Calculated properties

- reaction Ru(Me-amd)2(CO)2* → Ru(Me-amd)2(CO)* + CO* on Ru(0001) precovered with 5.0 H per nm², 1.59 nm² cell, Me-amd: N,N'-dimethylacetamidinate: rev-vdW-DF2 (remark: the search may have missed a lower arrangement of the layer) Ru-C distance in the transition state (breaking bond) 2.46 Å, magnitude of the transition state's imaginary frequency (rigid slab) 125 cm-1, net Bader charge on the adsorbate in the transition state -0.82 e, zero-point correction to the forward barrier 0.00 eV